Simulation summary

compound; case; method; Bader charge of the reacting Mo atom at the transition state [e]; Bader charge of the reacting C atom at the transition state [e]; Bader charge of the reacting H atom at the transition state [e]
Mo (110), bare; "reaction OctPO3H2 → C8H18O3P* + H* (by C-H scission; OctPO3H2 = octylphosphonic acid), supercell area of 1.54 nm²"; r²SCAN+rVV10; 0.26; -0.24; -0.21